1. interstitial C at the Σ5 (310)[001] symmetric tilt grain boundary in θ-CuAl2, 1.1 solute atoms per nm²: PBEsol (remark: not checked against measurements; may include another fault beside the boundary) segregation energy from the same sort of site in bulk CuAl2 (negative if bound) at the most stable site -0.28 eV